Computed values

Compound; Symmetry; Case; Method; Remark; Result
O₃RuSr; I4/mcm, No. 140; biaxially strained by +2.25% in the (001) plane, cell otherwise fixed; PET-OMat-S (machine-learned potential); -; "energy relative to the unstrained cell 12.67 meV/atom; mean in-plane stress, positive in tension 6.872 GPa"
ordered NiGe₀.₁₂₅Si₀.₈₇₅; Cm, No. 8; -0.8% (001) biaxial strain; PET-OMAD-S (machine-learned potential); -; "energy relative to the unstrained cell 0.975 meV/atom; mean in-plane stress, positive in tension -1.653 GPa"
MoS₄Ti; P-6m2, No. 187; uniaxial strain ∥ [1-100]: -1%; rev-vdW-DF2; -; "energy relative to the unstrained cell 1.000 meV/atom; uniaxial stress, positive in tension -1.631 GPa"
PbSi₅Sn₂; Cmm2, No. 35; -1% (001) biaxial strain; GFN1-xTB (tight binding); -; "energy relative to the unstrained cell 1.668 meV/atom; mean in-plane stress, positive in tension -0.987 GPa"
Ag₂AuPd; Pmm2, No. 25; -3% (001) biaxial strain; PBEsol; doubtful; energy relative to the unstrained cell 21.86 meV/atom
InN₄Sc₂Y; P2/m, No. 10; +2.25% (001) biaxial strain; LAK; -; "energy relative to the unstrained cell 16.48 meV/atom; mean in-plane stress, positive in tension 9.111 GPa"
cubic RbCdF3; Pm-3m; +2.25% shear strain between [001] and [110]; PBE+SOC; -; "energy relative to the unstrained cell 0.566 meV/atom; shear stress 0.404 GPa"
Cd6S2SeTe3; Cm; -1% biaxial strain in the (001) plane; Stillinger-Weber (force field); -; "energy relative to the unstrained cell 1.634 meV/atom; mean in-plane stress, positive in tension -0.898 GPa"
Se; P3₁21, No. 152; +2% (0001) biaxial strain; PET-OMat-S+D3(BJ) (machine-learned potential); -; "energy relative to the unstrained cell 1.826 meV/atom; mean in-plane stress, positive in tension 0.576 GPa"
GeS₂Se₆Sn₃; P-3m1, No. 164; +1.6% (0001) biaxial strain; PET-OMat-S+D3(BJ) (machine-learned potential); -; "energy relative to the unstrained cell 2.762 meV/atom; mean in-plane stress, positive in tension 1.168 GPa"
Co₄Fe₂InSi; R-3m, No. 166; +2% (0001) biaxial strain; MACE-MPA-0 (machine-learned potential); -; "energy relative to the unstrained cell 10.95 meV/atom; mean in-plane stress, positive in tension 7.035 GPa"
Hf₃NbO₈; Amm2, No. 38; biaxially strained by +2.25% in the (001) plane, cell otherwise fixed; WC; -; "energy relative to the unstrained cell 20.83 meV/atom; mean in-plane stress, positive in tension 13.30 GPa"
CrHf4NbN6; P-3m1; +2.4% uniaxial strain along [0001]; PBEsol; doubtful; energy relative to the unstrained cell 5.277 meV/atom
O₆Si₂Zr; C2, No. 5; [010] axis strained by +3.6%, remaining dimensions unchanged; PBEsol; -; "energy relative to the unstrained cell 2.511 meV/atom; uniaxial stress, positive in tension 1.645 GPa"
In₂NP; P3m1, No. 156; under +1.5% shear between [11-20] and [0001]; PET-OMAD-S (machine-learned potential); -; "energy relative to the unstrained cell 0.395 meV/atom; shear stress 0.409 GPa"
Cu5NiSn2; Pmm2; +1.2% uniaxial strain along [001]; PET-OMat-S (machine-learned potential); -; "energy relative to the unstrained cell 0.383 meV/atom; uniaxial stress, positive in tension 0.728 GPa"
Se₂W; -; freestanding sheet, +6% in-plane uniaxial strain perpendicular to the shortest lattice vector; GFN1-xTB (tight binding); -; "energy relative to the unstrained cell 39.44 meV/atom; uniaxial stress, positive in tension 6.010 N/m"
ordered W₀.₅Mo₀.₅Al₅; P312, No. 149; under +2.25% shear between [11-20] and [1-100]; PET-OMat-S (machine-learned potential); -; "energy relative to the unstrained cell 2.108 meV/atom; shear stress 2.000 GPa"
HfGeO4; Pmn21; +1.6% biaxial strain in the (001) plane, other dimensions held; PBEsol; doubtful; energy relative to the unstrained cell 7.227 meV/atom
ordered CdSe₀.₆₂₅Te₀.₃₇₅; P3m1, No. 156; -3% (0001) biaxial strain; Stillinger-Weber (force field); -; "energy relative to the unstrained cell 16.34 meV/atom; mean in-plane stress, positive in tension -2.975 GPa"
h-BN; P6₃/mmc, No. 194; -0.75% (0001) biaxial strain; r2SCAN+rVV10; -; "energy relative to the unstrained cell 3.774 meV/atom; mean in-plane stress, positive in tension -8.811 GPa"
NbS₄W; -; freestanding sheet, biaxial in-plane strain ε = +1%; CHGNet 0.3.0 (machine-learned potential); -; "energy relative to the unstrained cell 1.966 meV/atom; mean in-plane stress, positive in tension 0.979 N/m"
wurtzite ZnS; P63mc; -2% biaxial strain in the (0001) plane; PBE; -; "energy relative to the unstrained cell 7.874 meV/atom; mean in-plane stress, positive in tension -3.054 GPa"
Li2TeO3; Cc; +1% biaxial strain in the (100) plane; PET-OMat-S (machine-learned potential); -; "energy relative to the unstrained cell 0.587 meV/atom; mean in-plane stress, positive in tension 0.757 GPa"